First-principles data

According to PBEsol, neutral V_{Ge} (next to 1 C) in C1 Ge2 Si2 [Cm] (50-atom cell, from the pure elements) has a defect formation energy of 1.9 eV.
According to MACE-MPA-0 (machine-learned potential), neutral V_{W} (site 3 of 3) in Mo1 W3 [C2/m] (32-atom cell, Mo-rich) has a defect formation energy of 3.4 eV.